Crystal; Symmetry; Functional; Calculated minimum vertical band gap [eV]
TiSi3O8; C2/m, no. 12; DFT-HSE06; 3.591